Calculated properties

formula; symmetry; system; method; remark; result
SrCa2(TeO3)3; P21; -; r²SCAN; -; "largest thickness-shear coupling k² 2.3 %; maximum effective transverse piezoelectric stress constant of a clamped thin film 0.26 C m⁻²; maximum energy harvesting figure of merit 0.84 GPa"
La3TiP5; P63/mcm; free holes; r²SCAN with spin–orbit coupling; The undoped crystal's own electrons and holes change the coefficient by 10 μV/K or more up to 10²¹ per cm³ at 300 K, up to 10²¹ at 600 K and up to 10²¹ at 900 K, and the second set's often at heavier doping and lower temperature too. Those values hang on the overlap, and on giving electrons and holes the same relaxation time. r2SCAN can close a real gap. HSE06 gives these bands no gap; "Seebeck coefficient (1e+18 cm⁻³ doping, 600 K) 20 uV/K; Seebeck coefficient (1e+19 cm⁻³ doping, 600 K) 19 uV/K; Seebeck coefficient (1e+20 cm⁻³ doping, 600 K) 19 uV/K; Seebeck coefficient (1e+21 cm⁻³ doping, 600 K) 12 uV/K"
In7AlP8; F-43m; electrons; r²SCAN with spin–orbit coupling; -; "max. power factor/τ (T = 300 K) 1.5 ×10¹⁰ W/(m K² s); max. power factor/τ (T = 600 K) 9.1 ×10¹⁰ W/(m K² s); max. power factor/τ (T = 900 K) 30 ×10¹⁰ W/(m K² s)"
PtSe2O5; C2/c; at T = 300 K; r²SCAN+rVV10; -; "frequency below which phonons contribute 50% of κL 38 cm-1; frequency below which phonons contribute 90% of κL 153 cm-1"